Crystal	Space group	Method	Remark	Result
Ru2VO6	Pc	r2SCAN+U	the magnetic order is undecided	maximum magnetic moment on an individual atom 0.90 μB; magnetization 0.06 T; absolute spin polarisation at the Fermi level 6 %
HfFe2Si2	Pbcm	r2SCAN	-	maximum magnetic moment on an individual atom 2.11 μB; magnetization 0.00 T; absolute spin polarisation at the Fermi level 0.00 %; energy gain of the FM state over the most stable alternative spin configuration -57 meV per magnetic atom
Co2GaF7	P6_3/mmc	r2SCAN+U	-	maximum magnetic moment on an individual atom 2.56 μB; magnetization 0.00 T; energy gain of the FM state over the most stable alternative spin configuration -7 meV per magnetic atom
Cu2RuWO6	P1	r2SCAN	-	maximum magnetic moment on an individual atom 0.88 μB; magnetization 0.00 T; absolute spin polarisation at the Fermi level 2 %
YNi2F7	P212121	r2SCAN+U	-	maximum magnetic moment on an individual atom 1.75 μB; magnetization 0.00 T; energy gain of the FM state over the most stable alternative spin configuration -3 meV per magnetic atom
PtAlCrSe4	P2/m	r2SCAN+rVV10	the magnetic order is undecided	maximum magnetic moment on an individual atom 2.98 μB; magnetization 0.00 T; absolute spin polarisation at the Fermi level 0.00 %; energy gain of the FM state over the most stable alternative spin configuration -2 meV per magnetic atom
V2Au3P3	Pmmn	r2SCAN+rVV10	the magnetic order is undecided	maximum magnetic moment on an individual atom 0.86 μB; magnetization 0.09 T; absolute spin polarisation at the Fermi level 10 %
Y2MoO7	Immm	r2SCAN+rVV10	-	maximum magnetic moment on an individual atom 0.20 μB; magnetization 0.00 T; energy gain of the FM state over the most stable alternative spin configuration -12 meV per magnetic atom
LiCaFeN2	P2_1/c	r2SCAN	-	maximum magnetic moment on an individual atom 3.11 μB; magnetization 0.00 T; energy gain of the FM state over the most stable alternative spin configuration -625.6 meV per magnetic atom
Ru4Si5O20	C2	r2SCAN+rVV10	-	maximum magnetic moment on an individual atom 1.10 μB; magnetization 0.00 T
KCo2N2	I4/mcm	r2SCAN	-	maximum magnetic moment on an individual atom 1.06 μB; magnetization 0.00 T; absolute spin polarisation at the Fermi level 0.00 %
CoSbF6	P-1	r2SCAN+U+rVV10	the magnetic order is undecided	maximum magnetic moment on an individual atom 2.64 μB; magnetization 0.08 T; energy gain of the FM state over the most stable alternative spin configuration -10 meV per magnetic atom
Sm6Co2Ga	Immm	r2SCAN	4f moments left out	maximum magnetic moment on an individual atom 1.07 μB; magnetization 0.00 T; absolute spin polarisation at the Fermi level 0.00 %; energy gain of the FM state over the most stable alternative spin configuration -24 meV per magnetic atom
Fe2PdSn	F-43m	r2SCAN	-	maximum magnetic moment on an individual atom 3.10 μB; magnetization 1.09 T; absolute spin polarisation at the Fermi level 17 %; energy gain of the FM state over the most stable alternative spin configuration 54 meV per magnetic atom
LaNdCo2	R3m	r2SCAN	4f moments left out	maximum magnetic moment on an individual atom 1.64 μB; magnetization 0.00 T; absolute spin polarisation at the Fermi level 0.00 %; energy gain of the FM state over the most stable alternative spin configuration -4 meV per magnetic atom
Ba5C2F2	R-3m	r2SCAN	-	maximum magnetic moment on an individual atom 0.04 μB; magnetization 0.00 T; absolute spin polarisation at the Fermi level 0.00 %